## clean W(110), reaction MoCl5 → MoCl4* + Cl* at a full inhibitor layer of methanethiol (bound by MeSH → CH3S* + ½ H2; 8.1 per nm²), less one molecule per cell,, supercell area of 1.48 nm²
r2SCAN+rVV10 results
remark: the reference layer relaxed to a lower form
Bader atomic charge of the W atom taking part in the reaction, at the transition state: 0.33 e
Bader atomic charge of the Mo atom taking part in the reaction, at the transition state: 1.65 e
Bader atomic charge of the Cl atom taking part in the reaction, at the transition state: -0.66 e